DFT results

Task: estimate the r2SCAN molecular dynamics result for the recoil ejection of N from the surface of unsupported monolayer h-BN (individual trajectory of nitrogen recoiling perpendicularly outward from the very top of the slab, initial kinetic energy 20.66 eV, 3 N–B bonds to the surface, 0 K, 4.06 nm² cell).
Answer: magnetic moment within the N's atomic spheres (at 40.11 fs) 1.72 μB and magnetic moment within the N's atomic spheres (at 51.81 fs) 1.86 μB